First-principles data

Task: estimate the PBEsol-1/2 on S 3p and Se 4p result for Zn₄SeS₃ (space group I4̄2m) (shells: S 3p Se 4p).
Answer: Eg (PBEsol-1/2 on S 3p, Se 4p) 3.18 eV